Task: estimate the r²SCAN+rVV10 result for FeOBr (Pmmn).
Answer: energy barrier for interlayer sliding 4.41 meV Å⁻² and barrier height for layer gliding (at the higher-barrier gap where there are two) 4.41 meV Å⁻²

Task: estimate the r²SCAN+D4 result for YOBr (yttrium oxybromide) (P4/nmm).
Answer: energy barrier for interlayer sliding 5.14 meV Å⁻² and barrier height for layer gliding (at the higher-barrier gap where there are two) 5.14 meV Å⁻²

Q: What does r²SCAN+rVV10 give for InTeF7 (P-1)?
A: The energy barrier for interlayer sliding is 11.64 meV Å⁻² and the barrier height for layer gliding (at the higher-barrier gap where there are two) is 11.64 meV Å⁻².

Q: What does r²SCAN+rVV10 give for YPaSe4 (P2/m)?
A: The energy barrier for interlayer sliding is 1.29 meV Å⁻² and the barrier height for layer gliding (at the higher-barrier gap where there are two) is 1.29 meV Å⁻².

Task: estimate the vdW-DF3-opt2 result for AgAu3O4 (C2/m).
Answer: energy barrier for interlayer sliding 1.55 meV Å⁻² and barrier height for layer gliding (at the higher-barrier gap where there are two) 1.55 meV Å⁻²